Task: estimate the r2SCAN+rVV10 with HSE06 band edges result for hexagonal WC(10-10) deposited on CsCl-type TlCl(110) (remark: this method failed a lab check: a barrier's change between two metals on one substrate).
Answer: electron barrier 1.56 eV and hole barrier 0.71 eV

Q: What does r2SCAN with HSE06 band edges give for a film of BeAu on Si(100) (remark: this method failed its lab check)?
A: The electron barrier is 0.65 eV and the hole barrier is 0.46 eV.

Q: What does r2SCAN with HSE06 band edges give for InBi on 6H-SiC(0001) (remark: this method failed its lab check)?
A: The electron barrier is 0.82 eV and the hole barrier is 2.09 eV.

Task: estimate the r2SCAN+rVV10 with HSE06 band edges result for a Ta(110) coating on AlF<sub>3</sub>(01−12).
Answer: electron barrier 3.05 eV

Q: What does r2SCAN+rVV10 with HSE06 band edges give for a Ni(001) coating on Ta<sub>2</sub>O<sub>5</sub>(100)?
A: The electron barrier is 0.99 eV.

Q: What does HSE give for the ZrSi<sub>2</sub>(010)/Si(001) contact (remark: an idealized interface; the same calculation in r2SCAN failed its lab check)?
A: The electron barrier is 0.38 eV and the hole barrier is 0.77 eV.

Task: estimate the r2SCAN with HSE06 band edges result for a film of PdGe on Ge(100).
Answer: electron barrier 0.70 eV and hole barrier -0.05 eV

Task: estimate the r2SCAN+rVV10 with HSE06 band edges result for an Ag(111) coating on Nb<sub>2</sub>O<sub>5</sub>(110).
Answer: electron barrier 1.24 eV